At the HSE06@PBE level, the (112̄0) AgF₂H surface [R3̄m] (9.2 Å thick) shows a theoretical band gap Eg of 3.84 eV.
At the PBEsol level, Ca₂SiTe₂Se₂ [Cmmm] shows a theoretical band gap Eg of 0.00 eV.
At the vdW-DF level, vanadium iron carbide (VFe₂C) [Pna2₁] (remark: doubtful) shows a theoretical band gap Eg of 0.00 eV.
At the LDA level, the (001) face of hafnium cobalt germanide (HfCoGe) [Pnma] (7.1 Å thick) shows a theoretical band gap Eg of 0.00 eV.